Simulation summary

When an As-for-Si substitution (site 2 of 2) in Ni1 P4 Si3 (Fmm2) (under +0.75% of biaxial strain in the (110) plane, 1 in 12) is calculated with DFT-PBEsol, the substitutional energy is 1.5 eV.
When a Zn-for-Ga substitution in Ga1 In1 S2 (P6̄m2) (1 in 8) is calculated with SevenNet-0 (machine-learned potential) (remark: doubtful: it includes the strain energy of another functional's geometry), the substitutional energy is 0.5 eV.
When a Mn substitutional in fcc iridium (1 in 27) is calculated with PET-OMat-S (machine-learned potential), the substitutional energy is -0.7 eV.
We ran PET-OMat-S (machine-learned potential) on a Bi-for-Mo substitution in Mo1 Se4 V1 (P6̄m2) (1 in 4) (remark: doubtful: it includes the strain energy of another functional's geometry) and found that its substitutional energy is 4.7 eV.
We ran DFT (r2SCAN) on a Zr-for-Na substitution in Na1 Th3 (Pm3̄m) (1 in 8) (remark: doubtful) and found that its substitutional energy is -1.2 eV.
When a B-for-Si substitution in Ge3 O8 Si1 (C2) (1 in 4) is calculated with MACE-MPA-0 (machine-learned potential), the substitutional energy is 3.1 eV.
We ran PET-OMAD-S+D3(BJ) (machine-learned potential) on a P-for-Se substitution in S5 Se1 Sn3 (P3m1) (1 in 4) and found that its substitutional energy is 1.8 eV.
We ran DFT (r2SCAN) on Au substituting for Ni in Y2PtNiBi2 (R3m) (1 in 4) (remark: doubtful: it includes the strain energy of another functional's geometry) and found that its substitutional energy is 0.1 eV.
When Bi substituting for Pb in rock-salt PbTe (Fm-3m) (1 in 16) is calculated with DFT-PBE (remark: doubtful), the substitutional energy is 0.8 eV.
When a Cu-for-Ni substitution in B2 Fe1 Ni1 (Amm2) (1 in 6) is calculated with MACE-MPA-0 (machine-learned potential), the substitutional energy is 0.9 eV.
We ran PET-OMat-S (machine-learned potential) on Bi substituting for Cd in defect chalcopyrite CdAl2Se4 (I-4) (1 in 5) and found that its substitutional energy is 1.8 eV.
We ran DFT (LDA) on a Cl-for-S substitution (next to 2 Cd and 2 Zn) in Cd1 S3 Zn2 (I4̄m2) (1 in 15) (remark: doubtful: it includes the strain energy of another functional's geometry) and found that its substitutional energy is 1.3 eV.
We ran DFT-PBEsol on Sb substituting for Cd in Mg2CdZnTe4 (P3m1) (1 in 4) and found that its substitutional energy is 2.2 eV.
We ran DFT-PBEsol on a Ge-for-Si substitution in CaF2-type nickel disilicide (1 in 16) and found that its substitutional energy is 0.5 eV.
When a Cl-for-O substitution (next to 2 Zn) in O4 Sn3 Zn1 (Pmm2) (1 in 16) is calculated with r²SCAN+D3(BJ)-ATM (remark: doubtful: it includes the strain energy of another functional's geometry), the substitutional energy is 2.1 eV.
When a Zn-for-Al substitution (site 1 of 3) in Al₂O₃ (aluminium oxide) (R3̄) (1 in 16) is calculated with revTPSS (remark: doubtful: it includes the strain energy of another functional's geometry), the substitutional energy is 6.4 eV.
When a Te-for-I substitution in rock-salt rubidium iodide (Fm3̄m) (1 in 16) is calculated with PBE+D3(BJ) (remark: doubtful: it includes the strain energy of another functional's geometry), the substitutional energy is 3.0 eV.
We ran SevenNet-0 (machine-learned potential) on a Zn-for-Al substitution (site 1 of 2) in Al2 B3 P5 (Cm) (1 in 6) and found that its substitutional energy is 0.5 eV.
When Zr substituting for Hf in HfMoC (P3m1) (1 in 9) is calculated with r²SCAN+rVV10 (remark: doubtful: it includes the strain energy of another functional's geometry), the substitutional energy is 0.3 eV.
When a Bi-for-Ge substitution in Ge1 O4 Si1 (I4₁md) (1 in 6) is calculated with MACE-MPA-0 (machine-learned potential), the substitutional energy is 4.7 eV.
When a Si-for-Ga substitution (site 1 of 2) in defect chalcopyrite zinc gallium sulfide (1 in 10) is calculated with DFT (r2SCAN), the substitutional energy is 2.5 eV.
We ran DFT (LDA) on a Cl-for-S substitution (next to 3 Mo) in Mo1 S4 Ti1 (P6̄m2) (1 in 16) (remark: doubtful: it includes the strain energy of another functional's geometry) and found that its substitutional energy is 0.4 eV.
We ran DFT-PBE on a Sb-for-Se substitution in a sheet of GeSe (germanium monoselenide) (under -1% of biaxial strain in its plane, 1 in 16) and found that its substitutional energy is 1.8 eV.
When a Ga-for-Mg substitution (7-fold site) in Mg₃Sb₂ (trimagnesium diantimonide) (P3̄m1) (1 in 27) is calculated with PET-OMAD-S+D3(BJ) (machine-learned potential), the substitutional energy is 0.7 eV.